Task: estimate the MACE-MPA-0 (machine-learned potential) result for IrCo5Ni intermetallic (space group No. 65).
Answer: formation energy 0.03 eV/atom

Task: estimate the DFT-PBEsol result for ScTiZr6 intermetallic (space group No. 187).
Answer: formation energy 0.00 eV/atom

Task: estimate the DFT-PBEsol result for Co2Pt3Ni2 (space group R3m).
Answer: mean density of states in a window of roughly ±0.2 eV centred on EF 1.261 states/eV per atom, spin polarisation of the electronic states near the Fermi level -62.77 % and largest local spin magnetic moment μ_spin 1.842 Bohr magnetons

Q: What does DD-RSH-CAM give for LiGaCl4 (lithium gallium chloride) (space group No. 82) (at 1 gigapascals)?
A: The computed band gap is 8.48 eV.

Task: estimate the r2SCAN+D3(BJ) result for F2 O2 Pd1 (space group No. 2) (at 2 gigapascals).
Answer: volume per atom 11.8 Å³ per atom

Q: What does MACE-MPA-0 (machine-learned potential) give for Hf3WO8 (space group P-4m2)?
A: The volume per atom is 11.1 Å³ per atom.

Task: estimate the DFT (r2SCAN) result for Cs2Lu2Bi2S (cesium lutetium bismuth sulfide) (space group No. 139) (ε_[100] = +1.6%, uniaxial).
Answer: volume per atom 38.4 Å³ per atom

Q: What does rVV10 give for C4 Te6 (space group No. 14)?
A: The minimum optical phonon frequency ω_min at the Γ point (imaginary modes negative) is 27.03 1/cm.

Task: estimate the PBEsol+DMFT result for ordered Ba0.5Ca0.5Mn2As2 (space group No. 6) (under biaxial strain of +2% in the (001) plane).
Answer: largest screened d-shell local moment in the paramagnetic phase 3.375 Bohr magnetons and largest instantaneous d-shell magnetic moment 3.570 Bohr magnetons

Q: What does LDA (VWN) give for CrRh2Pb intermetallic (space group No. 139) (under biaxial strain of +2% in the (001) plane, other dimensions fixed)?
A: The mean density of states in a window of roughly ±0.4 eV centred on EF is 0.766 states/eV per atom and the largest local spin magnetic moment μ_spin is 2.953 Bohr magnetons.

Q: What does optB88-vdW give for MnPt3Co2 intermetallic (space group No. 25)?
A: The net magnetization is 1.32 μB/atom.

Task: estimate the SevenNet-0 (machine-learned potential) result for CoPdSi (cobalt palladium silicide) (space group No. 129).
Answer: minimum optical phonon frequency ω_min at the Γ point (imaginary modes negative) 99.88 1/cm